{"compound": "Cu2HgSiS2Se2", "space_group": "No. 42", "system": "indium replacing silicon, 1 of 4 replaced", "method": "PET-OMat-S (machine-learned potential)", "substitution energy [eV]": 0.22}
{"compound": "α-As2Te3", "system": "aluminum replacing arsenic (3-fold site), 1 of 12 replaced", "experiment": "undoped As2Te3 (C2/m): band gap = 1.0 eV (298 K)", "method": "GW (G₀W₀@HSE06)", "remark": "doubtful: the step to a band edge, which was taken from another method's bands, may not hold here", "computed widest gap near the Fermi level [eV]": 0.899, "computed gap between filled and empty levels [eV]": 0.899}
{"compound": "Hf3PtCu2Zn3 (10-10)", "space_group": "No. 189", "system": "17.7-Å-thick slab", "method": "GAM", "work function [eV]": 3.69}
{"compound": "Al6B2N2AsP5", "space_group": "No. 1", "method": "PET-OMat-S (machine-learned potential)", "bulk modulus [GPa]": 99}
{"compound": "Sr4BiBr5", "space_group": "C2/m", "system": "(100) surface, 9.2 Å film", "method": "PET-OMat-S (machine-learned potential)", "surface energy [J/m²]": 0.12}
{"compound": "ScTiCu4Al2", "space_group": "No. 70", "system": "hafnium replacing scandium, 1 of 4 replaced", "method": "r2SCAN", "lattice constant a [Å]": 8.573, "lattice constant b [Å]": 8.575, "lattice constant c [Å]": 12.15, "mean distance from the doped site to its 14 nearest neighbours [Å]": 2.829, "change in volume per atom [%]": 0.042}
{"compound": "TaMnCo2 (110)", "space_group": "No. 225", "system": "4.2-Å-thick slab", "method": "HISS", "remark": "doubtful: it includes the strain energy of another functional's geometry", "surface energy [J/m²]": 2.57}
{"compound": "FePd3Au", "space_group": "No. 15", "system": "neutral palladium vacancy (next to 3 Au, 2 Fe and 7 Pd), periodic cell with 30 atoms", "method": "r²SCAN+rVV10", "density of states within about 0.4 eV of the Fermi level [states/eV per atom]": 0.630, "spin polarisation near the Fermi level [%]": -47.96, "net spin moment of the cell [μB]": 24.3, "largest spin moment on one atom [μB]": 3.564}
{"compound": "Bi3Te2Se2", "space_group": "C2/m", "method": "r²SCAN+SOC", "computed band gap [eV]": 0.00}
{"compound": "Ti6CuAl2", "space_group": "No. 189", "method": "PET-MAD-S 1.6 (machine-learned potential)", "volume [Å³ per atom]": 16.4}
{"compound": "Nb2WMoSi8", "space_group": "No. 35", "system": "neutral silicon vacancy (next to 1 Mo, 1 Nb, 5 Si and 3 W), periodic cell with 36 atoms", "method": "SG4", "density of states within about 0.4 eV of the Fermi level [states/eV per atom]": 0.338}
{"compound": "CrIrNi (010)", "space_group": "No. 11", "system": "10.4-Å-thick slab", "method": "HSE06", "remark": "doubtful: it includes the strain energy of another functional's geometry", "surface energy [J/m²]": 2.61}
{"compound": "BaIrAs2 (001)", "space_group": "No. 63", "system": "9.0-Å-thick slab", "method": "LDA", "density of states within about 0.2 eV of the Fermi level [states/eV per atom]": 0.599}
{"compound": "sulphotsumoite (Bi3Te2S)", "system": "vanadium replacing bismuth (next to 3 S), 1 of 18 replaced", "method": "HSEsol", "computed gap between filled and empty levels [eV]": 0.105, "net spin moment of the cell [μB]": 2, "largest spin moment on one atom [μB]": 1.940}
{"compound": "V4Ni5", "space_group": "No. 139", "method": "N12", "computed band gap [eV]": 0.00}
{"compound": "NaMg2AlS4 (100)", "space_group": "No. 121", "system": "6.0-Å-thick slab", "method": "HSE06", "computed smallest direct gap [eV]": 2.937}
{"compound": "InGa4NAs4", "space_group": "Cm", "system": "(010) surface, 3.9 Å film", "method": "HISS+SOC", "computed band gap [eV]": 2.82}
{"compound": "MgIrAgIn", "space_group": "No. 216", "method": "r2SCAN", "density of states within about 0.2 eV of the Fermi level [states/eV per atom]": 0.378, "mean Fermi velocity [10⁵ m/s]": 8.370}
{"compound": "CsCl-type BaTe", "method": "r2SCAN", "lattice constant a [Å]": 4.243}
{"compound": "MnS5F", "space_group": "No. 1", "method": "rVV10", "remark": "without LO-TO splitting", "highest zone-center phonon frequency [cm⁻¹]": 545}
{"compound": "Al2Se5", "space_group": "No. 9", "method": "r²SCAN+D3(BJ)", "mean electron effective mass [electron masses]": 0.48}
{"compound": "Ti3MoGa2 (110)", "space_group": "No. 123", "system": "9.0-Å-thick slab", "method": "HSEsol", "remark": "doubtful: it includes the strain energy of another functional's geometry", "surface energy [J/m²]": 2.23}
{"compound": "Ga3AlP3Sb", "space_group": "No. 38", "system": "neutral gallium on the aluminum site, 32-atom supercell, referenced to the pure elements", "method": "SG4", "remark": "doubtful: it includes the strain energy of another functional's geometry", "formation energy [eV]": 0.04}
{"compound": "Fe5Ir", "space_group": "Cmmm", "system": "(010) surface, 8.6 Å film", "method": "HSE06", "density of states within about 0.2 eV of the Fermi level [states/eV per atom]": 0.283, "largest spin moment on one atom [μB]": 3.445}